Calculated properties

Task: estimate the r2SCAN+rVV10 result for the barium zirconium sulfide Ba$_{3}$Zr$_{2}$S$_{6}$ (R-3c).
Answer: absorptive part of the interband relative permittivity at 3 eV 1.7 and absorptive part of the interband relative permittivity at 5 eV 5.3

Q: What does r²SCAN give for Ba$_{3}$Cu$_{2}$Au$_{4}$ intermetallic (C2/m)?
A: The absorptive part of the interband relative permittivity at 0.5 eV is 26, the absorptive part of the interband relative permittivity at 0.75 eV is 26, the absorptive part of the interband relative permittivity at 1 eV is 12, the absorptive part of the interband relative permittivity at 1.25 eV is 11, the absorptive part of the interband relative permittivity at 1.5 eV is 14 and the absorptive part of the interband relative permittivity at 2 eV is 12.

Task: estimate the r²SCAN result for La$_{2}$Ga intermetallic (Pnma).
Answer: absorptive part of the interband relative permittivity at 3 eV 12 and absorptive part of the interband relative permittivity at 5 eV 5.2

Q: What does r²SCAN give for TiNbN2 (P4/mmm)?
A: The absorptive part of the interband relative permittivity at 0.5 eV is 31, the absorptive part of the interband relative permittivity at 0.75 eV is 17, the absorptive part of the interband relative permittivity at 1 eV is 8.2, the absorptive part of the interband relative permittivity at 1.25 eV is 6.2, the absorptive part of the interband relative permittivity at 1.5 eV is 5.4 and the absorptive part of the interband relative permittivity at 2 eV is 2.5.

Q: What does r²SCAN give for Nb4Au (Fmmm)?
A: The absorptive part of the interband relative permittivity at 3 eV is 18 and the absorptive part of the interband relative permittivity at 5 eV is 13.

Q: What does r²SCAN give for the calcium palladium bismuth antimonide Ca$_{2}$Pd$_{6}$BiSb (C2/m)?
A: The absorptive part of the interband relative permittivity at 3 eV is 10 and the absorptive part of the interband relative permittivity at 5 eV is 4.9.

Task: estimate the r²SCAN result for MnCoGe (P4/nmm).
Answer: absorptive part of the interband relative permittivity at 0.5 eV 23, absorptive part of the interband relative permittivity at 0.75 eV 26, absorptive part of the interband relative permittivity at 1 eV 36, absorptive part of the interband relative permittivity at 1.25 eV 29, absorptive part of the interband relative permittivity at 1.5 eV 29 and absorptive part of the interband relative permittivity at 2 eV 25

Q: What does r²SCAN give for the titanium nitride Ti$_{3}$N$_{2}$ (P-3m1)?
A: The absorptive part of the interband relative permittivity at 0.5 eV is 75, the absorptive part of the interband relative permittivity at 0.75 eV is 45, the absorptive part of the interband relative permittivity at 1 eV is 32, the absorptive part of the interband relative permittivity at 1.25 eV is 31, the absorptive part of the interband relative permittivity at 1.5 eV is 30 and the absorptive part of the interband relative permittivity at 2 eV is 24.

Q: What does r²SCAN give for Y$_{2}$MgAl$_{2}$ intermetallic (P4/mbm)?
A: The absorptive part of the interband relative permittivity at 3 eV is 8.1 and the absorptive part of the interband relative permittivity at 5 eV is 7.0.

Q: What does r²SCAN give for the strontium iridium tin arsenide Sr$_{2}$Ir$_{4}$SnAs$_{3}$ (P-4m2)?
A: The absorptive part of the interband relative permittivity at 3 eV is 9.1 and the absorptive part of the interband relative permittivity at 5 eV is 6.5.

Q: What does r²SCAN give for Y$_{3}$Cu$_{4}$B$_{4}$C$_{3}$ (I4/mmm)?
A: The absorptive part of the interband relative permittivity at 3 eV is 10 and the absorptive part of the interband relative permittivity at 5 eV is 5.8.

Task: estimate the r²SCAN result for LaMg$_{2}$Ag$_{2}$ intermetallic (I4/mmm).
Answer: absorptive part of the interband relative permittivity at 3 eV 6.0 and absorptive part of the interband relative permittivity at 5 eV 3.6